First-principles data

A neutral copper-site vacancy (V_Cu) (site 3 of 5) in AgCu9 (Pmmm) (Cu-rich limit, 40-atom supercell) was studied in r2SCAN meta-GGA, where its defect formation energy equals 0.77 eV.

A neutral molybdenum-site vacancy (V_Mo) (site 1 of 3) in TiMo5IrAg (Pmm2) (32-atom supercell, referenced to the pure elements) was studied in r2SCAN+SOC (remark: doubtful: it includes the strain energy of another functional's geometry), where its defect formation energy equals 1.98 eV.

Within DFT (PBEsol), a neutral zinc-site vacancy (V_Zn) in SrPd2ZnGa (I-4m2) (25-atom supercell, referenced to the pure elements) is found to have a defect formation energy of 1.09 eV.

A neutral cobalt-on-nickel antisite (Co_Ni) in LaCoNi (P-6m2) (24-atom supercell, referenced to the pure elements) was studied in DFT (PBEsol), where its defect formation energy equals 0.30 eV.

Within SevenNet-l3i5 (machine-learned potential), a neutral carbon self-interstitial (C_i) in Ta4Nb4CN3 (P3m1) (48-atom supercell, referenced to the pure elements) is found to have a defect formation energy of -1.69 eV.

Within r2SCAN+D3(BJ), a neutral antimony-site vacancy (V_Sb) (site 1 of 2) in Ga8As5Sb3 (Pmm2) (32-atom supercell, referenced to the pure elements) is found to have a defect formation energy of 3.06 eV.

Within r2SCAN meta-GGA, a neutral yttrium-site vacancy (V_Y) (7-fold site) in Y4RuIr2 (R-3m) (28-atom supercell, referenced to the pure elements) is found to have a defect formation energy of 4.22 eV.

Within MACE-MPA-0 (machine-learned potential), a neutral Se vacancy (site 4 of 5) in Sn3Ge2Se10 (P-1) (30-atom cell, from the pure elements) (remark: doubtful: it includes the strain energy of another functional's geometry) is found to have a defect formation energy of 0.73 eV.

Within rev-vdW-DF2, neutral interstitial argon (Ar_i) in Y2H2BrI3 (P3m1) (32-atom supercell, referenced to the pure elements) is found to have a defect formation energy of 1.87 eV.

Within DFT (PBEsol), a neutral antimony-site vacancy (V_Sb) (site 5 of 7) in In7GaAsSb7 (Cm) (48-atom supercell, referenced to the pure elements) (remark: doubtful) is found to have a defect formation energy of 2.03 eV.

Within vdW-DF-cx, a neutral selenium-site vacancy (V_Se) (site 3 of 4) in Ta2WSe4Te2 (P3m1) (36-atom supercell, referenced to the pure elements) (remark: doubtful: it includes the strain energy of another functional's geometry) is found to have a defect formation energy of 2.66 eV.

Within DFT (PBEsol), a neutral tellurium-on-sulfur antisite (Te_S) in CdZn2STe2 (P3m1) (24-atom supercell, referenced to the pure elements) is found to have a defect formation energy of 0.75 eV.